DFT results

Compound; Space group; Functional; Electron effective mass m* [m_0]
AgBi3O6; P21/c; r2SCAN meta-GGA; 1.10